Calculated properties

F-43m AlAs with [S_As] = 1.4×10²¹ cm⁻³ (6.25% of As sites), without spin-orbit coupling, periodic arrangement of neutral dopant atoms, undoped bulk r2SCAN cell dimensions; DFT (r2SCAN) (remark: the same calculation in HSE06 missed its lab check); calculated ΔE_g on doping (host-like band edges) 0.036 eV
wurtzite-structure ZnS, stress-free, uniform polarization reversal through the layered hexagonal structure; r²SCAN+rVV10 (remark: not checked against measurements); ferroelectric switching energy barrier 349.7 meV per formula unit
aqueous oxidation of the Si-H bond in Si(OH)3-H by H2O2 with HCl, cluster + 3 explicit waters, 1 mol dm⁻³ etchant as a preassociated complex, competing non-lowest path, multistep oxidation; ωB97M-V/SMD//B3LYP-D4 (remark: this method missed its lab check); largest free energy barrier at 25 °C measured from the reactants or any preceding minimum 114.4 kJ/mol
N vacancy near the interface of SiO2 on Si3N4 (model 2), 1.2 Å from interface 2 in a-Si3N4, coordinated by 3 Si; TASK (remark: one site in one model; the defect moves or rebonds away from this site; the same calculation in HSE06 missed its lab check); thermodynamic transition level ε(+1/-1) relative to the valence band maximum of amorphous Si3N4 1.66 eV
an O vacancy near the interface of amorphous SiO2 on β-Ga2O3(-201), 3.8 Å into the β-Ga2O3 from interface 2, at a site bonded to 3 Ga, Fermi level at the VBM of β-Ga2O3, against O2 molecules; HISS (remark: one site in one model; not checked against measurements); E_f (q = +2) -2.34 eV; E_f (q = +1) 1.45 eV; E_f (q = 0) 4.45 eV
the gas-phase protolysis GaHF2 + H2 → GaH2F + HF; CCSD(T)//ωB97X-D3(BJ) (remark: the same calculation in ωB97M-V missed its lab check on activation energies; its basis overbinds saddles with such heavy atoms, so the barrier is probably too low); activation enthalpy ΔH‡ at 298 K for the singlet pathway from isolated reactants 108.2 kJ/mol
wurtzite ZnO, complex of a nitrogen dopant on an oxygen site and a lithium interstitial defect, charge +1, spin 1/2, about Cs symmetry, nucleus: O with 1 Li at 1.92 Å and 4 Zn at 2.02 to 2.08 Å, 3.03 Å from the atom with the most spin, mean of 2 alike; hybrid DFT (HSE06); smallest-magnitude principal value of the ¹⁷O hyperfine tensor -2.58 MHz; oxygen-17 hyperfine interaction tensor eigenvalue with the middle absolute value -2.74 MHz; largest-magnitude principal value of the ¹⁷O hyperfine tensor -13.8 MHz; core-polarisation term of the isotropic ¹⁷O HFCC 2.93 MHz
reaction 7 Al(CH3CH(CH2)CH3)3(g) + ZrCl4(g) → ZrAl3(s) + 4 Al(CH3CH(CH2)CH3)2Cl(g) + 13 CH3C(CH2)CH3(g) + 13/2 H2(g); RPBE//rev-vdW-DF2 (remark: this method missed its lab check, putting depositions too far uphill); electronic energy of reaction 4.81 eV; free energy of reaction, ΔG_r, at 200 °C and a partial pressure of 1 bar for each gas -8.04 eV; free energy of reaction, ΔG_r, at 300 °C and a partial pressure of 1 bar for each gas -10.33 eV; free energy of reaction, ΔG_r, at 400 °C and a partial pressure of 1 bar for each gas -12.63 eV